Simulation summary

r2SCAN+rVV10 gives Cu₂MnSnTe₂Se₂ in C2, #5 (300 K) an a-axis phonon thermal conductivity κ_ph of 4.5 W/(m·K), a κ_lat (b axis) of 4.7 W/(m·K) and a c-axis lattice thermal conductivity of 4.9 W/(m·K).

r2SCAN gives double perovskite Sr₂CdWO₆ in P2₁/c, #14 (300 K) an a-axis phonon thermal conductivity κ_ph of 2.7 W/(m·K), a κ_lat (b axis) of 2.5 W/(m·K) and a c-axis lattice thermal conductivity of 2.8 W/(m·K).

r2SCAN and r2SCAN+rVV10 gives AuBrF6 in P21 an electronic dielectric constant of 2.83, an ionic contribution to the dielectric constant of 1.75, a n of 1.68, a refractive index anisotropy (Δn) of 0.357, a reflectivity below the band gap of 0.065 and an electronic polarisability of 11.0 Å³ per formula unit.

r2SCAN predicts that stannite Cu₂ZnSiSe₄ has a wavenumber ν̃ of the most intense IR line of 375 1/cm, an intensity of the strongest infrared line of 679 km/mol, a total IR intensity of 1488 km/mol and a highest polar LO phonon frequency of 417 1/cm.